Q: What does PET-OMAD-S (machine-learned potential) give for Mo substituting for Nb in NbCuIn2 (P4/mmm) (1/8 substitution)?
A: The substitution energy is 0.93 eV.

Task: estimate the PET-OMat-S (machine-learned potential) result for Sr substituting for Y (next to 6 Ag and 4 Au) in Y2AuAg3 (P4mm) (1/8 substitution).
Answer: substitution energy 0.91 eV

Q: What does r2SCAN+D3(BJ) give for Br substituting for S (next to 1 Zn) in Zn2In2S5 (R3m) (1/20 substitution)?
A: The substitution energy is 0.76 eV.

Q: What does hybrid DFT (HSE06) give for Hf substituting for Ti in MoSi2-type Ti2Pd (1/18 substitution)?
A: The substitution energy is 0.11 eV.

Task: estimate the hybrid DFT (HSE06) result for vanadium substituting for Si in thortveitite (Sc2Si2O7) (C2/m) (1/8 substitution).
Answer: substitution energy 1.34 eV

Q: What does DFT (r2SCAN) give for Al substituting for Ge (next to 4 Ge and 4 Zr) in ZrAuGe2 (P4/nmm) (1/16 substitution)?
A: The substitution energy is -0.07 eV.

Q: What does r2SCAN+SOC give for Hg substituting for Au in Pd3AuBi6Sb2 (R-3) (1/4 substitution)?
A: The substitution energy is 0.46 eV.

Q: What does r2SCAN+D3(BJ) give for Nb substituting for Ta in CsB2TaO6 (Pmn2_1) (1/4 substitution) (remark: doubtful: it includes the strain energy of another functional's geometry)?
A: The substitution energy is 0.83 eV.

Q: What does PET-MAD-S 1.6 (machine-learned potential) give for Cs substituting for K (site 2 of 3) in K3NaCu2P2 (Pm) (1/12 substitution)?
A: The substitution energy is 0.53 eV.

Q: What does TM give for Bi substituting for Sn in VSnO2 (R-3m) (1 in 7) (remark: doubtful: it includes the strain energy of another functional's geometry)?
A: The substitution energy is 0.85 eV.

Q: What does vdW-DF-cx give for Sn substituting for Al in Ca5Ag2Al (Fmmm) (1/4 substitution) (remark: doubtful: it includes the strain energy of another functional's geometry)?
A: The substitution energy is -1.36 eV.

Q: What does r2SCAN+D3(BJ) give for Bi substituting for Si in Cu3Si (C2/m) (1/8 substitution)?
A: The substitution energy is 2.09 eV.